DFT results

crystal, space group, case, method, remark, result
InGaB2N4, I-42m, "+1.6% biaxial strain in the (110) plane, other dimensions held", DFT (PBEsol), -, strain energy per atom 8.342 meV/atom; mean biaxial stress (tension positive) 9.148 GPa
Ti2CuPd5, I4/mmm, -1.2% biaxial strain in the (001) plane, EAM (force field), -, strain energy per atom 1.449 meV/atom; mean biaxial stress (tension positive) -1.316 GPa
BaCaMo4O8, Amm2, uniaxially strained by +1.2% along [001], PET-OMat-S (machine-learned potential), doubtful: it relaxed to a cell whose proportions differ from the given one's by over 8%, "strain energy per atom 0.910 meV/atom; σ (uniaxial, tension positive) 1.822 GPa"
RuAl2, I4/mmm, uniaxially strained by -1.5% along [110], DFT (r2SCAN), -, "strain energy per atom 3.016 meV/atom; σ (uniaxial, tension positive) -4.813 GPa"
AgCuZnGeTe4, I-4, -0.75% biaxial strain in the (001) plane, MACE-MPA-0 (machine-learned potential), -, strain energy per atom 0.425 meV/atom; mean biaxial stress (tension positive) -0.301 GPa
In3GaP2Sb2, R3m, (0001) in-plane biaxial strain of +2.4%, hybrid DFT (HSE06), -, strain energy per atom 11.97 meV/atom; mean biaxial stress (tension positive) 2.681 GPa
SnSiO4, Cmmm, -4.5% biaxial strain in the (001) plane, SevenNet-l3i5 (machine-learned potential), -, strain energy per atom 41.08 meV/atom; mean biaxial stress (tension positive) -13.23 GPa
Ga2BAs3, I-4m2, (001) in-plane biaxial strain of +1.5%, DFT (PBEsol), -, strain energy per atom 3.657 meV/atom; mean biaxial stress (tension positive) 2.147 GPa